Ta4ZnC2As in P-6m2 by r²SCAN → interband contribution to ε_2 at 0.5 eV 44, interband contribution to ε_2 at 0.75 eV 36, interband contribution to ε_2 at 1 eV 38, interband contribution to ε_2 at 1.25 eV 31, interband contribution to ε_2 at 1.5 eV 25, interband contribution to ε_2 at 2 eV 21
BaPd2Sn2 in C2/m by r²SCAN → interband contribution to ε_2 at 3 eV 7.0, interband contribution to ε_2 at 5 eV 6.9